Computed values

compound	symmetry	functional	remark	result
SnGaAlI6	R3	r2SCAN+D3(BJ)	-	reciprocal of the direction-averaged inverse hole effective mass 1.058 m_e; maximum phonon frequency at Γ (simulation cell) 374.7 cm-1; mixing enthalpy with respect to R3 Ga2SnI6 and R3 Al2SnI6 -15.57 meV/atom
Zn2OS	I-42d	DFT (PBEsol)	-	reciprocal of the direction-averaged inverse hole effective mass 0.423 m_e; VRH shear modulus G 36.78 GPa; Hill-averaged Young's modulus 98.95 GPa; elastic modulus C11 131.7 GPa; elastic modulus C12 91.67 GPa; elastic modulus C13 93.82 GPa
GaTlCdSe2Te2	C2	DFT (r2SCAN)	-	reciprocal of the direction-averaged inverse hole effective mass 0.236 m_e
Ga3In2P4As	R3m	DFT (r2SCAN)	-	reciprocal of the direction-averaged inverse hole effective mass 0.232 m_e
V4Co4Si3Ge	P-43m	DFT (PBEsol)	doubtful	reciprocal of the direction-averaged inverse hole effective mass 0.683 m_e
Cs3Ag3As2	R-3m	r2SCAN+D3(BJ)-ATM+SOC	-	reciprocal of the direction-averaged inverse hole effective mass 1.070 m_e
GaVO4	Cmcm	DFT (r2SCAN)	-	reciprocal of the direction-averaged inverse hole effective mass 1.792 m_e
NaIBr2	R-3m	DFT (PBEsol)	-	reciprocal of the direction-averaged inverse hole effective mass 1.393 m_e; elastic modulus C11 11.28 GPa; elastic modulus C12 7.66 GPa; elastic modulus C13 12.69 GPa; elastic modulus C33 52.18 GPa
VNIBr3	P-1	rVV10	doubtful	reciprocal of the direction-averaged inverse hole effective mass 1.537 m_e
Cd2Li2RbKO4	Cm	r2SCAN-L	-	reciprocal of the direction-averaged inverse hole effective mass 1.114 m_e
Zn2Cd2MgO5	R3m	r2SCAN+rVV10	-	reciprocal of the direction-averaged inverse hole effective mass 0.560 m_e
BiP3O4F4	P1	r2SCAN+D3(BJ)	doubtful	reciprocal of the direction-averaged inverse hole effective mass 1.905 m_e